DFT results

PBEsol on r2SCAN geometries gives the recoil ejection of NH3 from the surface of aminated monoclinic HfO2(001), with 3.8 bridging NH2 and 3.8 bridging OH per nm², then modified (added HF: 5.7 per nm²) (1.06 nm² cell at 0 K, NH₃ (no covalent bonds to the surface, N 0.73 Å under the highest atom) kicked as a whole along the outward normal) (remark: not checked against measurements) a frozen-atom removal energy (to take neutral NH3 far away with every atom frozen) of 0.75 eV.
r2SCAN+rVV10 on r2SCAN geometries gives the recoil ejection of AlO from the surface of aluminum (110) (clean starting surface, added oxygen coverage 4.4 nm⁻²) (outward normal recoil on the AlO moiety as a whole, bridging ligands shared with neighbours included, surface coordination 1 Al-Al/3 Al-O/1 O-Al, Al 0.94 Å down from the highest atom, 0.90 nm² surface cell, 0 K) (remark: the same calculation in r2SCAN missed its lab check on differences between elements' cohesive energies) a frozen-atom removal energy (to take neutral AlO far away with every atom frozen) of 10.56 eV.
RPBE on r2SCAN geometries gives the recoil ejection of I from the surface of H-passivated Si(100)-2×1 (one H on every dimer atom) after H-to-I exchange at an areal density of 1.7 nm⁻² (momentum imparted along the outward normal to the topmost atom, I, held to the surface by 1 I-Si bond, 1.18 nm² surface cell at 0 K) (remark: the same calculation in r2SCAN missed its lab check on differences between elements' cohesive energies) a frozen-atom removal energy (to take neutral I far away with every atom frozen) of 2.79 eV.
PBEsol on r2SCAN geometries predicts that the recoil ejection of Cl from the surface of copper (100) (clean starting surface, added chlorine coverage 7.9 nm⁻²) (outermost surface Cl, 4-fold coordinated to Cu, kicked straight out along the normal, lateral cell area 1.01 nm², 0 K) (remark: the same calculation in r2SCAN missed its lab check on differences between elements' cohesive energies) has a frozen-atom removal energy (to take neutral Cl far away with every atom frozen) of 3.51 eV.
PBEsol on r2SCAN geometries gives the recoil ejection of Si from the surface of bare β-Si3N4(10-10) (kick along the outward normal to the Si atom, which has 3 Si-N bonds to the surface and lies 0.08 Å below the highest atom, 1.32 nm² cell at 0 K) (remark: not checked against measurements) a frozen-atom removal energy (to take neutral Si far away with every atom frozen) of 13.89 eV.
DFT (r2SCAN) predicts that the recoil ejection of N from the surface of molybdenum (100) (clean starting surface, added nitrogen coverage 7.6 nm⁻²) (N sitting 0.03 Å below the top atom, 4-fold coordinated to substrate Mo, kicked straight out along the normal, lateral cell area 0.79 nm², 0 K) (remark: this method missed its lab check on differences between elements' cohesive energies) has a frozen-atom removal energy (to take neutral N far away with every atom frozen) of 7.09 eV.
HSE06 on r2SCAN geometries predicts that the recoil ejection of F from the surface of rearranged form of amorphous InGaZnO4 with OH, then modified (OH replaced by F: 1.7 per nm²) (kick along the outward normal to the F atom, which has 1 F-In bond to the surface and lies 0.55 Å below the highest atom, 1.16 nm² cell at 0 K) (remark: not checked against measurements; a learned potential made the glass) has a frozen-atom removal energy (to take neutral F far away with every atom frozen) of 5.09 eV.
HSE06 on r2SCAN geometries predicts that the recoil ejection of H from the surface of amorphous SiO2 with 2.1 OSiMe3 and 2.1 OH per nm² (kick along the outward normal to the H atom, which has 1 H-O bond to the surface and lies 3.80 Å below the highest atom, 1.45 nm² cell at 0 K) (remark: not checked against measurements; a learned potential made the glass) has a frozen-atom removal energy (to take neutral H far away with every atom frozen) of 5.60 eV.